Calculated properties

Formula; Case; Method; Remark; Electric flux density D at mid-thickness of the film [μC/cm2]
tetragonal KNbO₃(001) film (space group P4mm) between two short-circuited SrO-terminated SrMoO₃(001) electrodes; 17 cation planes thick, ending in NbO2, cubic perovskite SrMoO3 strained to fit the film, started as one domain, polarity named as it started; r2SCAN+rVV10; "not checked against measurements; the film split into two opposed domains, so its polarization and field are only means; sensitive to the k-mesh; carriers spilled into the film in r2SCAN+rVV10, so barriers and fields reflect a pinned band edge, not the interface; rough, as the potential in the film isn't linear"; 10.4